Computed values

Zn2GeSiP4 (I-4) was studied in r2SCAN, where its temperature coefficient of the band gap at 300 K equals -0.27 meV/K, its zero-point renormalisation (ZPR) of Eg equals -66 meV, its Eg(300 K) − Eg(static lattice) equals -115 meV, its band gap shift ΔEg at 300 K relative to 0 K equals -49 meV and its average electronic contribution to the dielectric constant equals 10.00. BaSi2As2 (P42mc) was studied in r2SCAN, where its temperature coefficient of the band gap at 300 K equals -0.08 meV/K, its zero-point renormalisation (ZPR) of Eg equals -33 meV, its Eg(300 K) − Eg(static lattice) equals -42 meV, its band gap shift ΔEg at 300 K relative to 0 K equals -9 meV and its average electronic contribution to the dielectric constant equals 10.80. BeSiP2 (I-42d) was studied in r2SCAN, where its fixed-lattice el-ph contribution to dE_g/dT at 300 K equals -0.26 meV/K, its electron-phonon zero-point renormalization of the band gap (fixed lattice) equals -94 meV and its vibrational correction to the static bandgap at 300 K without lattice expansion equals -138 meV. Within r2SCAN, corundum-type In2O3 (R-3c) is found to have a temperature coefficient of the band gap at 300 K of -0.67 meV/K, a zero-point renormalisation (ZPR) of Eg of -371 meV, an Eg(300 K) − Eg(static lattice) of -481 meV, a band gap shift ΔEg at 300 K relative to 0 K of -110 meV and an average electronic contribution to the dielectric constant of 4.50. In the lab, In2O3 (Ia-3) shows an electronic permittivity of 4.08 (single crystal). Within r2SCAN, Mg2SnGeP4 (I-4) is found to have a temperature coefficient of the band gap at 300 K of -0.47 meV/K, a zero-point renormalisation (ZPR) of Eg of -96 meV, an Eg(300 K) − Eg(static lattice) of -190 meV, a band gap shift ΔEg at 300 K relative to 0 K of -94 meV and an average electronic contribution to the dielectric constant of 8.30. SrCa₂O₃ (#164) was studied in r2SCAN, where its fixed-lattice el-ph contribution to dE_g/dT at 300 K equals -0.32 meV/K, its electron-phonon zero-point renormalization of the band gap (fixed lattice) equals -368 meV and its vibrational correction to the static bandgap at 300 K without lattice expansion equals -399 meV. Within r2SCAN, rocksalt ZnO (#225) is found to have a lattice dilation term of the bandgap temperature coefficient at 300 K of -0.24 meV/K, a band gap shift due to zero-point lattice expansion of -47 meV and an implicit (lattice dilation) shift of Eg at 300 K from its static-lattice value of -93 meV. ordered GaAs₀.₈₇₅P₀.₁₂₅ (#216) was studied in r2SCAN, where its temperature coefficient of the band gap at 300 K equals -0.41 meV/K, its zero-point renormalisation (ZPR) of Eg equals -71 meV, its Eg(300 K) − Eg(static lattice) equals -152 meV, its band gap shift ΔEg at 300 K relative to 0 K equals -81 meV and its average electronic contribution to the dielectric constant equals 11.30. In experiments on GaAs0.875P0.125 (alloy), the electronic permittivity is 10.231 (single crystal, 87 K, infrared optical measurement). Within r2SCAN, tarbuttite (Zn₂(PO₄)(OH)) is found to have a lattice dilation term of the bandgap temperature coefficient at 300 K of -0.06 meV/K, a band gap shift due to zero-point lattice expansion of -20 meV and an implicit (lattice dilation) shift of Eg at 300 K from its static-lattice value of -28 meV. Within r2SCAN, wollastonite-type CaGeO₃ is found to have a lattice dilation term of the bandgap temperature coefficient at 300 K of -0.05 meV/K, a band gap shift due to zero-point lattice expansion of -23 meV and an implicit (lattice dilation) shift of Eg at 300 K from its static-lattice value of -29 meV. NiAs-type BaO (P63/mmc) was studied in r2SCAN, where its temperature coefficient of the band gap at 300 K equals -0.29 meV/K, its zero-point renormalisation (ZPR) of Eg equals -274 meV, its Eg(300 K) − Eg(static lattice) equals -295 meV, its band gap shift ΔEg at 300 K relative to 0 K equals -21 meV and its average electronic contribution to the dielectric constant equals 4.20. Experiment gives BaO (rock-salt, Fm-3m) an electronic permittivity of 3.8. BiRuS (#14) was studied in r2SCAN, where its lattice dilation term of the bandgap temperature coefficient at 300 K equals -0.05 meV/K, its band gap shift due to zero-point lattice expansion equals -8 meV and its implicit (lattice dilation) shift of Eg at 300 K from its static-lattice value equals -18 meV. Within r2SCAN, Sr₂Hf₃O₈ (#12) is found to have a fixed-lattice el-ph contribution to dE_g/dT at 300 K of -0.80 meV/K, an electron-phonon zero-point renormalization of the band gap (fixed lattice) of -577 meV and a vibrational correction to the static bandgap at 300 K without lattice expansion of -706 meV. Within r2SCAN, rocksalt MgS is found to have a fixed-lattice el-ph contribution to dE_g/dT at 300 K of -0.37 meV/K, an electron-phonon zero-point renormalization of the band gap (fixed lattice) of -193 meV and a vibrational correction to the static bandgap at 300 K without lattice expansion of -250 meV. ordered Cd₀.₂Zn₀.₈Se₀.₈S₀.₂ (#44) was studied in r2SCAN, where its fixed-lattice el-ph contribution to dE_g/dT at 300 K equals -0.37 meV/K, its electron-phonon zero-point renormalization of the band gap (fixed lattice) equals -69 meV and its vibrational correction to the static bandgap at 300 K without lattice expansion equals -152 meV. Sr₆YAl(BO₃)₆ (#148) was studied in r2SCAN, where its temperature coefficient of the band gap at 300 K equals -1.60 meV/K, its zero-point renormalisation (ZPR) of Eg equals -896 meV, its Eg(300 K) − Eg(static lattice) equals -1190 meV, its band gap shift ΔEg at 300 K relative to 0 K equals -294 meV and its average electronic contribution to the dielectric constant equals 3.00. Within r2SCAN, ordered In₀.₇₅Al₀.₂₅P (#215) is found to have a lattice dilation term of the bandgap temperature coefficient at 300 K of -0.07 meV/K, a band gap shift due to zero-point lattice expansion of -29 meV and an implicit (lattice dilation) shift of Eg at 300 K from its static-lattice value of -36 meV. Within r2SCAN, SrCaZnAs₂ (#36) is found to have a temperature coefficient of the band gap at 300 K of -0.09 meV/K, a zero-point renormalisation (ZPR) of Eg of -43 meV, an Eg(300 K) − Eg(static lattice) of -59 meV, a band gap shift ΔEg at 300 K relative to 0 K of -16 meV and an average electronic contribution to the dielectric constant of 9.10. Within r2SCAN, AgCuCdSiS4 (I-4) is found to have a temperature coefficient of the band gap at 300 K of -0.32 meV/K, a zero-point renormalisation (ZPR) of Eg of -103 meV, an Eg(300 K) − Eg(static lattice) of -155 meV, a band gap shift ΔEg at 300 K relative to 0 K of -52 meV and an average electronic contribution to the dielectric constant of 6.50. CuMg₂InS₄ (#121) was studied in r2SCAN, where its temperature coefficient of the band gap at 300 K equals -0.58 meV/K, its zero-point renormalisation (ZPR) of Eg equals -148 meV, its Eg(300 K) − Eg(static lattice) equals -258 meV, its band gap shift ΔEg at 300 K relative to 0 K equals -110 meV and its average electronic contribution to the dielectric constant equals 5.40. ordered CdGeAs₀.₅P₁.₅ (#5) was studied in r2SCAN, where its temperature coefficient of the band gap at 300 K equals -0.29 meV/K, its zero-point renormalisation (ZPR) of Eg equals -67 meV, its Eg(300 K) − Eg(static lattice) equals -118 meV, its band gap shift ΔEg at 300 K relative to 0 K equals -51 meV and its average electronic contribution to the dielectric constant equals 11.50. La₆MoO₁₂ (#148) was studied in r2SCAN, where its lattice dilation term of the bandgap temperature coefficient at 300 K equals 0.03 meV/K, its band gap shift due to zero-point lattice expansion equals 7 meV and its implicit (lattice dilation) shift of Eg at 300 K from its static-lattice value equals 13 meV. 3C-GaP was studied in r2SCAN, where its fixed-lattice el-ph contribution to dE_g/dT at 300 K equals -0.34 meV/K, its electron-phonon zero-point renormalization of the band gap (fixed lattice) equals -68 meV and its vibrational correction to the static bandgap at 300 K without lattice expansion equals -134 meV. CuPt₂S₄ (#10) was studied in r2SCAN, where its fixed-lattice el-ph contribution to dE_g/dT at 300 K equals -0.08 meV/K, its electron-phonon zero-point renormalization of the band gap (fixed lattice) equals -25 meV and its vibrational correction to the static bandgap at 300 K without lattice expansion equals -35 meV.